Calculated properties

According to r2SCAN+rVV10, the reaction SnH4(g) → SnH3* + H* (dissociative adsorption) at neighbouring atoms of two dimers in one row (bare Si and bare Si) on clean Si(001)-(2×1) (surface supercell of 2.36 nm²) (remark: a state with two lone dangling bonds may have a lower, spin-polarized form) has an interatomic distance of the newly created Sn-Si bond in the reaction product of 2.57 Å and an interatomic distance of the newly created H-Si bond in the reaction product of 1.49 Å.